First-principles data

SrMgRh₄ [F-43m]
functional: DFT (PBEsol)
compression modulus: 144 GPa

Cs2PbCl2At2 [I4/mmm]
functional: DFT (PBEsol)
compression modulus: 15 GPa